Crystal, Case, Method, Change Δp in the outward component of the cell's electric dipole moment from the starting surface to the activated complex [e Å], TS Hirshfeld charge (reacting Si atom) [e], Dipole change Δμ per cell along the outward surface normal (adsorbed-product state minus starting surface) [e Å]
hydrogen-passivated Si(100)-2×1 surface with one hydrogen atom on each dimer atom, "etch step H2O2(g) → H2O (near the surface, with no covalent bond to it) + O (on the site's neighbour Si and a further Si), with the surface's Si-Si parted (the first reaction of H2O2 near the Si-Si back bond of (*Si)2(*SiH)SiH; biaxially strained by +2%), 1.23 nm² surface cell", r2SCAN+rVV10, 0.05, 0.05, 0.03